When a (110) slab of C$_2$Hf$_3$N$_3$Zr$_2$ (I4mm) (film thickness 6.8 Å) is calculated with r²SCAN+SOC, the work function φ is 2.59 eV. When a (11-20) slab of C$_2$HfIn$_2$V$_3$ (P3m1) (film thickness 7.6 Å) is calculated with r²SCAN+rVV10, the surface energy per unit area is 2.41 J/m^2. We ran BLYP on magnesium acetylide (P4$_2$/mnm) and found that its calculated maximum gap around the Fermi energy is 2.777 eV and its calculated energy separation between the highest filled and lowest empty states is 2.777 eV. We ran DFT-LDA on Al$_3$La$_3$Si$_2$Zn (P-62m) and found that its calculated bandgap energy is 0.00 eV. When a Ge-on-Si substitution in CaGaLaSi (Amm2) (1 out of 7) is calculated with r2SCAN meta-GGA, the DOS within ~0.4 eV of E$_F$ is 0.454 states/eV per atom. When NaCaCrH6 (F-43m) is calculated with DFT-LDA, the largest on-site spin moment is 2.724 μB. We ran HSE06 hybrid DFT on a Bi-on-Sb substitution (site 2 of 2) in AsGa$_3$PSb (Cm) (25% Bi substitution) and found that its calculated maximum gap around the Fermi energy is 0.284 eV and its calculated energy separation between the highest filled and lowest empty states is 0.284 eV. When a neutral Te-on-Se antisite defect (site 3 of 3) in ordered Mg$_{0.4}$Cd$_{0.6}$Se$_{0.6}$Te$_{0.4}$ (Cm) (30-atom cell, chemical potentials of the pure elements) is calculated with HSE06 hybrid DFT (remark: doubtful: it includes the strain energy of another functional's geometry), the formation energy is 0.48 eV. We ran r2SCAN meta-GGA on a (010) slab of BiGaSr$_4$ (C2/c) (film thickness 14.7 Å) and found that its average nearest-neighbor distance is 3.304 angstrom, its slab thickness between the outermost nuclei is 12.40 angstrom and its smallest interatomic separation is 3.251 angstrom. We ran HSE06 hybrid DFT on the neutral O vacancy (next to 1 Ni) in Ba$_2$NiO$_4$ (I4/mmm) (simulation box of 35 atoms) and found that its DOS within ~0.4 eV of E$_F$ is 0.113 states/eV per atom. When an Al-on-Ga substitution in ordered CaIn$_{0.5}$Ga$_{0.5}$N (P4mm) (1 out of 4) is calculated with r2SCAN meta-GGA, the cell parameter a is 3.607 angstrom, the unit cell dimension c is 7.858 angstrom, the average distance from the impurity site to its closest neighbour is 1.783 angstrom and the lattice volume change on a per-atom basis is 0.072 %. When a Te-on-Sb substitution (site 5 of 7) in Ga$_5$In$_2$Sb$_7$ (P1) (1 out of 14) is calculated with HSE06 hybrid DFT, the calculated maximum gap around the Fermi energy is 0.334 eV and the calculated energy separation between the highest filled and lowest empty states is 0.000 eV. When a (10-10) slab of CuMg$_5$ (P-62m) (film thickness 18.4 Å) is calculated with TM (remark: doubtful: it includes the strain energy of another functional's geometry), the surface energy per unit area is 1.04 J/m^2. When a N-on-S substitution in 1T-niobium disulphide (1 out of 18) is calculated with r²SCAN+D3(BJ), the cell parameter a is 3.368 angstrom, the unit cell dimension c is 5.880 angstrom, the avg. dopant–NN distance (3 neighbors) is 2.000 angstrom and the lattice volume change on a per-atom basis is -0.062 %. When LaMnOTe$_2$ (C2/m) is calculated with HSE06 hybrid DFT (remark: not the ground state), the largest on-site spin moment is 4.294 μB. When a (100) slab of europium dicarbide (I4/mmm) (film thickness 9.5 Å) is calculated with HSE06 hybrid DFT, the net spin moment is 2.29 μ_B/atom. We ran DFT (PBEsol) on Co$_{20}$FePd$_9$ (P31m) and found that its DOS within ~0.4 eV of E$_F$ is 1.003 states/eV per atom, its electron spin polarization in an energy window around E$_F$ is -61.06 % and its largest on-site spin moment is 2.927 μB. When CuTi$_2$W (P4/mmm) is calculated with DFT (PBEsol), the volume per atom is 14.8 Å³ per atom. We ran r²SCAN+D3(BJ)+SOC on S$_2$TeZn$_3$ (P6$_3$mc) and found that its hole effective mass (harmonic mean over directions) is 0.254 m₀. We ran DFT (PBEsol) on an Ir-on-W substitution in ditungsten boride (I4/mcm) (1 out of 16) and found that its DOS within ~0.4 eV of E$_F$ is 0.502 states/eV per atom. We ran r2SCAN meta-GGA on neutral interstitial Co in Co$_4$O$_8$Sr (R-3m) (simulation box of 26 atoms) and found that its maximum atomic displacement in the host lattice is 0.374 angstrom. When a La-on-Zr substitution in zirconium vanadate (Pa-3) (1 out of 4) is calculated with r2SCAN meta-GGA, the cell parameter a is 9.071 angstrom, the avg. dopant–NN distance (6 neighbors) is 2.396 angstrom and the lattice volume change on a per-atom basis is 5.385 %. When keithconnite (Pd$_{20}$Te$_7$) is calculated with HISS, the DOS within ~0.4 eV of E$_F$ is 0.289 states/eV per atom. When CuO$_2$Sn (P4mm) is calculated with MACE-MPA-0 (machine-learned potential) (remark: doubtful: it includes the strain energy of another functional's geometry), the enthalpy of mixing ΔH$_{mix}$ from the P4/nmm end members SnO and CuO is 23.66 meV atom⁻¹. We ran HSEsol on a Sn-on-As substitution in AgAl$_3$As$_2$Se$_2$ (P-4m2) (1 out of 8) (remark: doubtful) and found that its M$_{tot}$ per cell is 0.998 μB. We ran DFT (PBEsol) on the (100) surface of Pr2BiO2 (I4/mmm) (5.9 Å film) and found that its average nearest-neighbor distance is 2.395 angstrom, its slab thickness between the outermost nuclei is 3.999 angstrom and its smallest interatomic separation is 2.190 angstrom. When Ni$_3$Pd$_8$PtTl$_4$ (I4/mmm) is calculated with r2SCAN meta-GGA, the net spin moment is 0.18 μ_B/atom. When a neutral Ni-on-Au antisite defect in As$_4$AuLa$_2$Ni$_3$ (P-4m2) (40-atom cell, chemical potentials of the pure elements) is calculated with r2SCAN meta-GGA, the formation energy is -0.78 eV. When Sr2AgPdNi4Au4 (C2) is calculated with DFT (PBEsol), the ΔH$_f$ is -0.23 eV atom⁻¹. We ran HSE06 hybrid DFT on the neutral Ac vacancy in AcAsAuH (P3m1) (simulation box of 32 atoms) and found that its calculated maximum gap around the Fermi energy is 0.207 eV and its calculated energy separation between the highest filled and lowest empty states is 0.000 eV. When the neutral I vacancy (site 3 of 4) in tellurium tetraiodide (P-1) (simulation box of 30 atoms) is calculated with optB88-vdW, the calculated maximum gap around the Fermi energy is 0.277 eV and the calculated energy separation between the highest filled and lowest empty states is 0.129 eV. We ran optB88-vdW on a (010) slab of AuCa$_2$Ge$_2$ (C2/m) (film thickness 8.9 Å) and found that its work function φ is 3.64 eV.